Simulation summary

Crystal & Space group & Case & Theory & Remark & Calculated band gap [eV] & lab value \\
\hline
cubic strontium tin oxide & - & - & GW (G0W0@PBE) & - & 3.19 & SrSnO3 (Pnma): band gap = 4.16 eV \\
orthorhombic TiSi$_{2}$O$_{6}$ & C222 & uniaxial strain ε = +2% along [100] & hybrid DFT (HSE06) & - & 6.03 & - \\
rhombohedral SrPbF$_{4}$ & R$\bar{3}$m & under biaxial strain of +2% in the (0001) plane & HSE06@PBE & - & 6.05 & - \\
CaH$_{2}$O$_{2}$ & - & free-standing 2D crystal, in-plane ε$_{xx}$ = ε$_{yy}$ = +1.5% & DFT (PBE) & - & 3.68 & - \\
trigonal ordered Ga$_{0.375}$Al$_{0.625}$N & P3m1 & P3m1 atomic arrangement with 38% mixed pairs & DFT (PBE) & - & 3.15 & - \\
h-boron nitride & P6$_{3}$/mmc & uniaxial strain ε = +1.6% along [11$\bar{2}$0] & GW (G0W0@PBE) & - & 4.79 & unstrained BN (hexagonal, P63/mmc): band gap = 5.95 eV (single crystal, direct) \\
rhombohedral LiSbO$_{3}$ (lithium metaantimonate) & R$\bar{3}$ & - & DFT (PBEsol) & - & 3.01 & - \\
monoclinic HfGeSiS$_{6}$ & P2 & - & SCAN & - & 1.71 & - \\
TiZr$_{2}$S$_{6}$ & - & free-standing 2D crystal & HSE03 & - & 1.21 & - \\
Ge3C & P-4m2 & +2% uniaxial strain along [100] & optB86b-vdW & - & 0.00 & - \\
Ge3Si & P-4m2 & +1.5% uniaxial strain along [100] & DFT (LDA) & - & 0.00 & - \\
rhombohedral ordered PbZr$_{0.5}$Ti$_{0.5}$O$_{3}$ & R3m & - & hybrid DFT (HSE06) & doubtful: the step to a band edge, which was taken from another method's bands, may not hold here & 4.10 & - \\
V5B2Si & I4/mcm & -2% biaxial strain in the (001) plane & WC & - & 0.00 & - \\
Ta$_{4}$MoS$_{10}$ & - & free-standing 2D crystal, in-plane ε$_{xx}$ = ε$_{yy}$ = +3.2% & DFT (r2SCAN) & - & 0.00 & - \\
Fe2CoPt2Ir3 & Pmm2 & - & DFT (PBE) & - & 0.00 & - \\
trigonal Cd$_{6}$S$_{2}$Se$_{3}$Te & P31m & uniaxial strain ε = +2.4% along [0001] & PBE+D3 & - & 0.73 & - \\